The (001) facet of K2NiF4-type Sr₂CoO₄ (outermost layer O, subsurface Sr) was studied in r2SCAN, where its outer atoms move out from slab middle (O) equals -0.01 Å.

The (110) facet of ZnAl₂S₄ (zinc aluminum sulfide) (I4̄, #82) (outermost layer half a plane of AlS₂, subsurface ZnAlS₂) was studied in r2SCAN, where its outer atoms move out from slab middle (Al) equals -0.34 Å.

The (101̄3) facet of InGeTe₃ (P3̄1m, #162) (outermost layer Te, subsurface Te, half a plane of Ge, Te, In, Te and Te) was studied in r2SCAN+rVV10, where its outer atoms move out from slab middle (Te) equals -0.17 Å.

The (001) facet of copper gallium aluminum telluride Cu₂GaAlTe₄ (I4̄2m, #121) (outermost layer half a plane of Cu, subsurface 2 Te) was studied in r2SCAN+rVV10, where its outer atoms move out from slab middle (Cu) equals -1.25 Å.

The (10-14) surface of Na2Hf(OH)6 (R-3) (ending in H over OH, NaOH and O) was studied in r2SCAN+rVV10, where its outer atoms move out from slab middle (H) equals -0.25 Å.

Within r2SCAN, the (110) surface of rock-salt ScN (Fm-3m) (ending in ScN over ScN) is found to have an outer atoms move out from slab middle (Sc) of -0.13 Å and an outer atoms move out from slab middle (N) of -0.12 Å.

Within r2SCAN+rVV10, the (101̄2) facet of Ba₃OS₂ (P3̄m1, #164) (outermost layer Ba, subsurface S) is found to have an outer atoms move out from slab middle (Ba) of -0.15 Å.

The (10-10) surface of Tl3AsO4 (P63) (ending in Tl over O and Tl) was studied in r2SCAN, where its outer atoms move out from slab middle (Tl) equals -0.16 Å.

Within r2SCAN, the (210) facet of niobium platinum silicide NbPtSi (Pnma, #62) (outermost layer Si, subsurface Nb) is found to have an outer atoms move out from slab middle (Si) of -0.03 Å.

Within r2SCAN, the (0001) surface of Ag6MnF12 (R-3) (ending in 3 F over 3 F and 3 Ag) is found to have an outer atoms move out from slab middle (F) of -0.12 Å.

The (010) surface of Sr2MgBiSb (Cmc21) (ending in Sr over Sb) was studied in r2SCAN+rVV10, where its outer atoms move out from slab middle (Sr) equals -0.32 Å.

Within r2SCAN+rVV10, the (111) facet of ThSb (thorium monoantimonide) (Fm3̄m, #225) (outermost layer half a plane of Sb, subsurface Th) is found to have an outer atoms move out from slab middle (Sb) of -0.07 Å.